Simulation summary

Within r2SCAN, rhombohedral Mg<sub>2</sub>Pt<sub>3</sub>Sb [R-3m] is found to have a bulk modulus of 145 GPa.

Within r2SCAN, hexagonal Ca<sub>2</sub>Pt [P-62m] is found to have a bulk modulus of 51 GPa.

Within r2SCAN, hexagonal Gd<sub>3</sub>CoAl<sub>3</sub>Ge<sub>2</sub> [P-62m] is found to have a bulk modulus of 91 GPa.

trigonal BaBiSbO<sub>6</sub> [P-31c] was studied in r2SCAN, where its bulk modulus equals 86 GPa.

Within r2SCAN+rVV10, monoclinic C<sub>14</sub>H<sub>15</sub>BrO [P2<sub>1</sub>] is found to have a bulk modulus of 13 GPa.

monoclinic Y<sub>2</sub>IrSn<sub>2</sub> [C2/m] was studied in r2SCAN, where its bulk modulus equals 90 GPa.

tetragonal Ti<sub>4</sub>Zn<sub>5</sub> [I4/mmm] was studied in r2SCAN, where its bulk modulus equals 110 GPa.

Within r2SCAN, cubic Ca<sub>6</sub>InO<sub>8</sub> [Fm-3m] is found to have a bulk modulus of 105 GPa.

Within r2SCAN, rhombohedral LiRuF<sub>6</sub> [R-3] is found to have a bulk modulus of 19 GPa.

orthorhombic Pd<sub>6</sub>Cu<sub>5</sub>Ga [Cmmm] was studied in r2SCAN, where its bulk modulus equals 174 GPa.

orthorhombic Ru<sub>3</sub>PtGa<sub>4</sub> [Pmmm] was studied in r2SCAN, where its bulk modulus equals 219 GPa.

Within r2SCAN, monoclinic dicalcium magnesium disilicate [P2<sub>1</sub>/c] is found to have a bulk modulus of 67 GPa. In experiments on Ca2MgSi2O7 (akermanite, normal (N) structure), the bulk modulus is 93.5 GPa (zero-pressure value from Birch-Murnaghan fit to high-pressure N structure, K' = 4, synchrotron powder diffraction).

Within r2SCAN+U, Sr3LaMn2W2O12 [P1] is found to have a bulk modulus of 142 GPa.

orthorhombic BaSc<sub>2</sub>O<sub>4</sub> [Cmcm] was studied in r2SCAN, where its bulk modulus equals 144 GPa.

Within r2SCAN+rVV10, Y2Te5O13 [P-1] is found to have a bulk modulus of 47 GPa.

Within r2SCAN+U, monoclinic Ag<sub>2</sub>Ni<sub>2</sub>RhO<sub>6</sub> [C2/m] is found to have a bulk modulus of 108 GPa.

Within r2SCAN+U, monoclinic CsMoO(P<sub>2</sub>O<sub>7</sub>) [P2<sub>1</sub>/c] is found to have a bulk modulus of 38 GPa.

Hf<sub>2</sub>CS MAX phase was studied in r2SCAN, where its bulk modulus equals 184 GPa.

triclinic CaAgF<sub>6</sub> [P-1] was studied in r2SCAN, where its bulk modulus equals 44 GPa.

orthorhombic FeCo<sub>7</sub> [Pmmm] was studied in r2SCAN, where its bulk modulus equals 207 GPa.

Within r2SCAN, Sr2Pd3Ga4Sn [P-4m2] is found to have a bulk modulus of 79 GPa.

Within r2SCAN+U, cubic Gd<sub>2</sub>V<sub>2</sub>O<sub>7</sub> [Fd-3m] is found to have a bulk modulus of 204 GPa.

monoclinic La<sub>2</sub>PtSn<sub>3</sub> [Cm] was studied in r2SCAN, where its bulk modulus equals 74 GPa.

monoclinic CuInW<sub>2</sub>O<sub>8</sub> [C2/c] was studied in r2SCAN, where its bulk modulus equals 137 GPa.